First-principles data

formula  system  functional  remark  Al 2p3/2 chemical shift referenced to the substrate's own Al 2p3/2 line [eV]
amorphous Al₂O₃ surface with F at an areal density of 7.2 atoms/nm²  surface Al atom (bonded to 4 O and F, and to Cl of the adsorbate; 1.7 Å below the adsorbate-free surface's top heavy atom) beside intact adsorbed ZrCl4, coverage 0.90 per nm²  HSE06 ΔSCF on r2SCAN+rVV10 geometries  its lab check passed, but had no case like this; one small patch, and a learned potential made the glass; the surface is metastable, as it has a lower form; a bond of the surface opens  0.44